Calculated properties

With r²SCAN+rVV10, we obtain for Ag3BiSe4 in #12 a ⟨ε2^inter⟩ (λ = 800–2500 nm) of 18.4, an average C_abs/V of a small sphere in water (λ = 700–1350 nm) of 8.6 μm² per μm³ and an average C_abs/V of a small sphere in water (λ = 400–700 nm) of 12.8 μm² per μm³.
Calculations on Sc4PtGa3 in #25 with r2SCAN yield a ⟨ε2^inter⟩ (λ = 800–2500 nm) of 38.5, an average C_abs/V of a small sphere in water (λ = 700–1350 nm) of 5.3 μm² per μm³ and an average C_abs/V of a small sphere in water (λ = 400–700 nm) of 20.3 μm² per μm³.
With r2SCAN, we obtain for Cs5Bi2 in #72 a ⟨ε2^inter⟩ (λ = 800–2500 nm) of 1.08, an average C_abs/V of a small sphere in water (λ = 700–1350 nm) of 1.2 μm² per μm³ and an average C_abs/V of a small sphere in water (λ = 400–700 nm) of 12.3 μm² per μm³.
With r2SCAN, we obtain for MnCoGa in P3m1 a ⟨ε2^inter⟩ (λ = 800–2500 nm) of 28.2, an average C_abs/V of a small sphere in water (λ = 700–1350 nm) of 4.1 μm² per μm³ and an average C_abs/V of a small sphere in water (λ = 400–700 nm) of 11.1 μm² per μm³.
Calculations on Ta2Ni9Cu in #123 with r2SCAN yield a ⟨ε2^inter⟩ (λ = 800–2500 nm) of 45.3, an average C_abs/V of a small sphere in water (λ = 700–1350 nm) of 2.5 μm² per μm³ and an average C_abs/V of a small sphere in water (λ = 400–700 nm) of 9.4 μm² per μm³.
With r2SCAN, we obtain for Mg2IrSn in #194 a ⟨ε2^inter⟩ (λ = 800–2500 nm) of 14.1, an average C_abs/V of a small sphere in water (λ = 700–1350 nm) of 5.6 μm² per μm³ and an average C_abs/V of a small sphere in water (λ = 400–700 nm) of 20.1 μm² per μm³.
Calculations on Sr4PtCu3 in Pmm2 with r2SCAN yield a ⟨ε2^inter⟩ (λ = 800–2500 nm) of 20.4, an average C_abs/V of a small sphere in water (λ = 700–1350 nm) of 8.9 μm² per μm³ and an average C_abs/V of a small sphere in water (λ = 400–700 nm) of 30.3 μm² per μm³.
Calculations on BaCaPd in #14 with r2SCAN yield a ⟨ε2^inter⟩ (λ = 800–2500 nm) of 30.7, an average C_abs/V of a small sphere in water (λ = 700–1350 nm) of 8.5 μm² per μm³ and an average C_abs/V of a small sphere in water (λ = 400–700 nm) of 31.9 μm² per μm³.
With r2SCAN, we obtain for SrInBi in #129 a ⟨ε2^inter⟩ (λ = 800–2500 nm) of 24.1, an average C_abs/V of a small sphere in water (λ = 700–1350 nm) of 5.33 μm² per μm³ and an average C_abs/V of a small sphere in water (λ = 400–700 nm) of 12.5 μm² per μm³.
With r2SCAN, we obtain for ZrTa3N6 in #11 a ⟨ε2^inter⟩ (λ = 800–2500 nm) of 9.5, an average C_abs/V of a small sphere in water (λ = 700–1350 nm) of 6.0 μm² per μm³ and an average C_abs/V of a small sphere in water (λ = 400–700 nm) of 6.3 μm² per μm³.
With r2SCAN, we obtain for TaW5 in #65 a ⟨ε2^inter⟩ (λ = 800–2500 nm) of 31.9, an average C_abs/V of a small sphere in water (λ = 700–1350 nm) of 4.4 μm² per μm³ and an average C_abs/V of a small sphere in water (λ = 400–700 nm) of 11.3 μm² per μm³.
Calculations on TiTe5 in #63 with r2SCAN yield a ⟨ε2^inter⟩ (λ = 800–2500 nm) of 32.3, an average C_abs/V of a small sphere in water (λ = 700–1350 nm) of 4.4 μm² per μm³ and an average C_abs/V of a small sphere in water (λ = 400–700 nm) of 13.4 μm² per μm³.